Calculated properties

According to r²SCAN, Na₂Sr₂Tl (I4/mmm) has a width of hyperbolic range of 0.00 eV and a mean interband ε2 from 800 to 2500 nm of 24.
At the r²SCAN level, Nb6MoPt (I4/mmm) shows a width of hyperbolic range of 0.00 eV and a mean interband ε2 from 800 to 2500 nm of 64.
At the r²SCAN level, Pd₂ZrTe₄ (Cmcm) shows a width of hyperbolic range of 0.00 eV and a mean interband ε2 from 800 to 2500 nm of 46.
According to r²SCAN, Y2ScMg (Imm2) has a width of hyperbolic range of 0.00 eV and a mean interband ε2 from 800 to 2500 nm of 30.
According to r²SCAN, Pt₈InGa₂ (C2/m) has a width of hyperbolic range of 0.00 eV and a mean interband ε2 from 800 to 2500 nm of 48.
According to r²SCAN, MnAuSn₂ (P3̄m1) has a width of hyperbolic range of 0.00 eV and a mean interband ε2 from 800 to 2500 nm of 50.
At the r²SCAN level, Pd₆Ag₂Au (Fmmm) shows a width of hyperbolic range of 0.00 eV and a mean interband ε2 from 800 to 2500 nm of 39.
According to r²SCAN, YMgPt4Ga2 (R-3m) has a width of hyperbolic range of 0.00 eV and a mean interband ε2 from 800 to 2500 nm of 47.